DFT results

HSE gives B$_2$CTe (No. 122) a computed E$_g$ of 0.9 eV.
GGA-PBEsol gives SnGe$_5$ (No. 44) (+1.5% biaxial strain in the (010) plane) a computed E$_g$ of 0.0 eV.